First-principles data

* PaOBr [P2/m]: r²SCAN+rVV10 n(Pa 6d) per atom summed over filled states 1.8, occupied Pa 6d band center relative to the valence band maximum -4.99 eV, n(Pa 5f) per atom summed over filled states 1.8, occupied Pa 5f band center relative to the valence band maximum -1.43 eV, n(O 2p) per atom summed over filled states 4.5, occupied O 2p band center relative to the valence band maximum -6.52 eV
* Na2LaNpS4 [P2/m]: r2SCAN n(S 3p) per atom summed over filled states 4.8, occupied S 3p band center relative to the valence band maximum -3.16 eV
* RbTeF₆ [R3̄m]: r2SCAN n(Rb 4p) per atom summed over filled states 6.0, occupied Rb 4p band center relative to the valence band maximum -9.46 eV, n(Te 5s) per atom summed over filled states 1.3, occupied Te 5s band center relative to the valence band maximum -9.32 eV, n(Te 5p) per atom summed over filled states 1.2, occupied Te 5p band center relative to the valence band maximum -7.45 eV
* SrYbZn2O2S2 [P3m1]: r2SCAN n(Yb 4f) per atom summed over filled states 13.8
* AgCuSnF₆ [P3̄1c]: r2SCAN n(Cu 3d) per atom summed over filled states 9.9
* Sr₅Si₂As [I4/mcm]: r2SCAN n(Si 3p) per atom summed over filled states 4.1, occupied Si 3p band center relative to the valence band maximum -1.54 eV, n(As 4s) per atom summed over filled states 1.8, occupied As 4s band center relative to the valence band maximum -10.20 eV, n(As 4p) per atom summed over filled states 4.9, occupied As 4p band center relative to the valence band maximum -2.19 eV
* Ca₅Ge₂As [I4/mcm]: r2SCAN n(Ge 4s) per atom summed over filled states 1.6, occupied Ge 4s band center relative to the valence band maximum -8.06 eV, n(Ge 4p) per atom summed over filled states 4.1, occupied Ge 4p band center relative to the valence band maximum -1.76 eV, n(As 4s) per atom summed over filled states 1.8, occupied As 4s band center relative to the valence band maximum -10.48 eV
* LaCo₄B [P6/mmm]: r2SCAN n(B 2p) per atom summed over filled states 2.7, barycentre of the filled part of the B 2p band referenced to the Fermi energy -3.96 eV
* K3Bi3NpS8 [R-3m]: r²SCAN+rVV10 n(K 3p) per atom summed over filled states 6.0, occupied K 3p band center relative to the valence band maximum -13.44 eV, n(Bi 6s) per atom summed over filled states 2.0, occupied Bi 6s band center relative to the valence band maximum -9.87 eV, n(Bi 6p) per atom summed over filled states 2.1, n(Np 6d) per atom summed over filled states 2.3
* CsPuAu2Sb2 [P-3m1]: r²SCAN+rVV10 n(Cs 5p) per atom summed over filled states 6.0, barycentre of the filled part of the Cs 5p band referenced to the Fermi energy -9.48 eV, n(Pu 6d) per atom summed over filled states 2.3, n(Pu 5f) per atom summed over filled states 5.4, barycentre of the filled part of the Pu 5f band referenced to the Fermi energy -1.22 eV, n(Au 5d) per atom summed over filled states 9.6
* Tl2Hg2NiCl8 [C2/m]: r²SCAN+U+rVV10 n(Tl 6s) per atom summed over filled states 2.0, occupied Tl 6s band center relative to the valence band maximum -2.67 eV, n(Tl 6p) per atom summed over filled states 0.8, n(Hg 5d) per atom summed over filled states 9.9, occupied Hg 5d band center relative to the valence band maximum -5.99 eV, n(Ni 3d) per atom summed over filled states 8.2
* UFe₅Si₃ [P4/mmm]: r2SCAN n(Si 3p) per atom summed over filled states 3.0, barycentre of the filled part of the Si 3p band referenced to the Fermi energy -3.99 eV
* Mn(CO₃)(O₂) [P1]: r²SCAN+U+rVV10 n(Mn 3d) per atom summed over filled states 5.1, occupied Mn 3d band center relative to the valence band maximum -2.88 eV, n(C 2p) per atom summed over filled states 1.4, occupied C 2p band center relative to the valence band maximum -7.01 eV, n(O 2p) per atom summed over filled states 4.4, occupied O 2p band center relative to the valence band maximum -4.87 eV
* Sc5Ni2Bi [I4/mcm]: r2SCAN n(Sc 3d) per atom summed over filled states 1.9, barycentre of the filled part of the Sc 3d band referenced to the Fermi energy -1.57 eV, n(Ni 3d) per atom summed over filled states 8.8, barycentre of the filled part of the Ni 3d band referenced to the Fermi energy -2.12 eV, n(Bi 6s) per atom summed over filled states 1.7, barycentre of the filled part of the Bi 6s band referenced to the Fermi energy -11.62 eV
* SrCrO3 [I4/mcm]: r²SCAN+U n(Cr 3d) per atom summed over filled states 4.0, occupied Cr 3d band center relative to the valence band maximum -3.69 eV, n(O 2p) per atom summed over filled states 5.0, occupied O 2p band center relative to the valence band maximum -3.19 eV
* PuNI [P4/nmm]: r²SCAN+rVV10 n(I 5p) per atom summed over filled states 5.1, occupied I 5p band center relative to the valence band maximum -2.98 eV
* VCrFeGa [F4̄3m]: r2SCAN n(V 3d) per atom summed over filled states 3.9, barycentre of the filled part of the V 3d band referenced to the Fermi energy -2.26 eV, n(Cr 3d) per atom summed over filled states 5.2, barycentre of the filled part of the Cr 3d band referenced to the Fermi energy -2.28 eV, n(Fe 3d) per atom summed over filled states 6.7, barycentre of the filled part of the Fe 3d band referenced to the Fermi energy -2.90 eV
* BaFeB [P4/nmm]: r²SCAN+rVV10 n(Ba 5p) per atom summed over filled states 6.0, barycentre of the filled part of the Ba 5p band referenced to the Fermi energy -14.10 eV, n(Fe 3d) per atom summed over filled states 6.9, barycentre of the filled part of the Fe 3d band referenced to the Fermi energy -2.39 eV, n(B 2p) per atom summed over filled states 2.8, barycentre of the filled part of the B 2p band referenced to the Fermi energy -3.03 eV
* Sr₅Sn₂As [I4/mcm]: r2SCAN n(As 4p) per atom summed over filled states 4.9, occupied As 4p band center relative to the valence band maximum -1.84 eV
* CePt [Cmcm]: r2SCAN n(Ce 5d) per atom summed over filled states 2.1, barycentre of the filled part of the Ce 5d band referenced to the Fermi energy -2.74 eV, n(Ce 4f) per atom summed over filled states 1.2, barycentre of the filled part of the Ce 4f band referenced to the Fermi energy -0.37 eV, n(Pt 5d) per atom summed over filled states 8.9, barycentre of the filled part of the Pt 5d band referenced to the Fermi energy -3.50 eV
* CaNi2(O2)(PO4)2 [Fddd]: r²SCAN+U n(Ni 3d) per atom summed over filled states 8.1, barycentre of the filled part of the Ni 3d band referenced to the Fermi energy -3.24 eV, n(P 3p) per atom summed over filled states 1.0, barycentre of the filled part of the P 3p band referenced to the Fermi energy -5.34 eV, n(O 2p) per atom summed over filled states 4.9, barycentre of the filled part of the O 2p band referenced to the Fermi energy -3.53 eV
* neptunium(V) fluoride (NpF₅) [I4/m]: r²SCAN+rVV10 n(Np 6d) per atom summed over filled states 1.2, occupied Np 6d band center relative to the valence band maximum -4.84 eV, n(Np 5f) per atom summed over filled states 3.5, occupied Np 5f band center relative to the valence band maximum -1.85 eV, n(F 2p) per atom summed over filled states 5.3, occupied F 2p band center relative to the valence band maximum -3.92 eV
* Y2ScZn [P4mm]: r2SCAN n(Y 4d) per atom summed over filled states 2.2, barycentre of the filled part of the Y 4d band referenced to the Fermi energy -1.07 eV, n(Sc 3d) per atom summed over filled states 1.9, barycentre of the filled part of the Sc 3d band referenced to the Fermi energy -1.11 eV, n(Zn 3d) per atom summed over filled states 9.9, barycentre of the filled part of the Zn 3d band referenced to the Fermi energy -7.19 eV
* RuOBrCl [Imm2]: r²SCAN+rVV10 n(Ru 4d) per atom summed over filled states 6.3, occupied Ru 4d band center relative to the valence band maximum -3.20 eV, n(O 2p) per atom summed over filled states 4.7, occupied O 2p band center relative to the valence band maximum -4.52 eV, n(Br 4p) per atom summed over filled states 5.1, occupied Br 4p band center relative to the valence band maximum -3.10 eV